First-principles data

r2SCAN on r2SCAN+rVV10 geometries run on bare (0001) β-Si3N4, surface N atom (bonded to 2 Si, and to Si of the adsorbate; 0.2 Å below the adsorbate-free surface's top heavy atom) beside reacted SiH4 (split into SiH3 (on N and Si) and H (on Si)), coverage 0.67 per nm² (remark: the surface is metastable, as it has a lower form; other products may be lower) finished: net Bader charge of the nitrogen atom in the ground state = -2.30 e, final-state partial charge on N from Bader analysis, including the charge of the core hole = -1.72 e
r2SCAN on r2SCAN+rVV10 geometries run on adsorbate-free Ru(0001), N atom (in C10H24N3W; bonded to 2 C and W) of reacted W(NtBu)2(NMe2)2 (split into C10H24N3W (on Ru) and C2H6N (on Ru)), coverage 0.63 per nm² (remark: other products may be lower) finished: net Bader charge of the nitrogen atom in the ground state = -1.24 e, final-state partial charge on N from Bader analysis, including the charge of the core hole = -1.19 e, adsorbate Bader electron gain in the core-hole state (overstates charge transfer) = 0.76
r2SCAN run on C (Fd-3m), N solute atom at an C lattice site, coherent TB on (111),, charge 0, with its carrier, as in a heavily doped crystal finished: QTAIM charge of N in the site adjacent to the fault plane = -1.01 e, nearest-neighbour distance of N at the site closest to the fault plane = 1.473 Å, net atomic charge of N from Bader analysis, far from the fault = -1.01 e, nearest-neighbor distance of N far from the fault = 1.472 Å, defect relaxation volume away from the fault, in the bulk-like region = 1.6 Å^3
r2SCAN on r2SCAN+rVV10 geometries run on gaseous triethylamine (NEt3), N atom (bonded to 3 C), isolated molecule finished: net Bader charge of the nitrogen atom in the ground state = -1.11 e, final-state partial charge on N from Bader analysis, including the charge of the core hole = -1.12 e
r2SCAN on r2SCAN+rVV10 geometries run on amorphous SiO2 with 4.1 OH per nm², N atom (in a molecule with no bond to the surface; bonded to H and 2 C; accepting an H bond from O) of intact adsorbed HNMe2, coverage 0.69 per nm² (remark: one small patch, and a learned potential made the glass; the surface is metastable, as it has a lower form; at best metastable, as a reacted form is lower) finished: net Bader charge of the nitrogen atom in the ground state = -1.15 e, final-state partial charge on N from Bader analysis, including the charge of the core hole = -1.16 e, adsorbate Bader electron gain in the core-hole state (overstates charge transfer) = 0.12
r2SCAN run on beta-Ga2O3 (C2/m), complex of N replacing O and an O vacancy defect, charge +1, on the Ga site with 4 O at 1.84 to 1.87 Å, the O site with 4 Ga at 1.87 to 2.08 Å and the O site with 4 Ga at 1.87 to 2.08 Å, atom: N with 4 Ga at 1.89 to 2.02 Å, part of the defect finished: net Bader charge on N in the ground state = -1.55 e
r2SCAN on r2SCAN+rVV10 geometries run on bare CoSi2(111), ending in a Si-Co-Si trilayer, N atom (bonded to 2 C and Hf, and to Si of the surface; one of 3 alike) of intact adsorbed Hf(NEtMe)4, coverage 0.91 per nm² finished: net Bader charge of the nitrogen atom in the ground state = -1.49 e, final-state partial charge on N from Bader analysis, including the charge of the core hole = -1.32 e, adsorbate Bader electron gain in the core-hole state (overstates charge transfer) = 0.54
r2SCAN run on wurtzite AlN (P63mc), Zn on Al's site, charge -1, atom: N with 3 Al at 1.84 to 1.85 Å and 1 Zn at 2.02 Å, 2.0 Å from the defect finished: net Bader charge on N in the ground state = -2.26 e, shift in the QTAIM atomic charge of N from its value in the defect-free crystal = 0.15 e
r2SCAN run on 2H-WSe2 (P6_3/mmc), complex of N replacing Se and interstitial H, 2H polytype, at the measured lattice, charge 0, atom: N with 1 H at 1.02 Å and 3 W at 2.10 Å, part of the defect finished: net Bader charge on N in the ground state = -1.38 e
r2SCAN run on zincite (ZnO), complex of Al replacing Zn and N replacing O, charge 0, atom: N with 1 Al at 1.81 Å and 3 Zn at 1.94 to 1.95 Å, part of the defect finished: net Bader charge on N in the ground state = -1.77 e
r2SCAN run on Ni3Si (Pm-3m), N trapped at a vacancy of Ni, N next to 5 Ni finished: Bader charge on N = -0.96 e, QTAIM atomic basin volume of N = 7.9 Å^3
r2SCAN on r2SCAN+rVV10 geometries run on bare Cu(111), N atom (bonded to 2 C and Hf, and to Cu of the surface; one of 3 alike) of intact adsorbed HfCp(NMe2)3, coverage 0.67 per nm² finished: net Bader charge of the nitrogen atom in the ground state = -1.25 e, final-state partial charge on N from Bader analysis, including the charge of the core hole = -1.20 e, adsorbate Bader electron gain in the core-hole state (overstates charge transfer) = 0.54
r2SCAN run on Si2N2O (Cmc21), Ti on Si's site, charge 0, atom: N with 2 Si at 1.71 Å and 1 Ti at 1.87 Å, 1.9 Å from the defect finished: net Bader charge on N in the ground state = -2.04 e, shift in the QTAIM atomic charge of N from its value in the defect-free crystal = 0.27 e
r2SCAN run on c-In2O3, complex of N replacing O and Si replacing In, charge 0, on the In site with 6 O at 2.13 to 2.23 Å, atom: N with 1 Si at 1.72 Å and 3 In at 2.20 to 2.22 Å, part of the defect finished: net Bader charge on N in the ground state = -1.83 e
r2SCAN on r2SCAN+rVV10 geometries run on adsorbate-free Mo(110), N atom (bonded to 2 C and Hf, and to Mo of the surface; one of 3 alike) of intact adsorbed Hf(NMe2)4, coverage 0.89 per nm² finished: net Bader charge of the nitrogen atom in the ground state = -1.28 e, final-state partial charge on N from Bader analysis, including the charge of the core hole = -1.22 e, adsorbate Bader electron gain in the core-hole state (overstates charge transfer) = 0.60, initial-state N 1s CLS range over like atoms (max − min) = 0.19 eV
r2SCAN on r2SCAN+rVV10 geometries run on adsorbate-free Ir(111), N atom (bonded to H, C and N) of intact adsorbed benzotriazole, coverage 0.98 per nm² finished: net Bader charge of the nitrogen atom in the ground state = -0.85 e, final-state partial charge on N from Bader analysis, including the charge of the core hole = -0.97 e, adsorbate Bader electron gain in the core-hole state (overstates charge transfer) = 0.83